| formula | symmetry | system | method | remark | result |
|---|---|---|---|---|---|
| VMoS₂Se₂ | P6̄m2 | at a pressure of 1.5 GPa | LDA | - | V/N 17.4 A^3/atom |
| HAsTe3 | R-3 | at 1 GPa | PBE+D3(BJ) | - | ΔV/V0 -1.700 % |
| HfTaC₂ | P4/mmm | at a pressure of 15 GPa | PBE | without LO-TO splitting | highest Γ-point phonon frequency 669 cm⁻¹ |
| ordered HgS₀.₈Se₀.₂ | I4̄m2 | - | PET-MAD-S 1.6 (machine-learned potential) | - | lowest zone-centre optic mode frequency (negative when imaginary) 18.81 cm⁻¹ |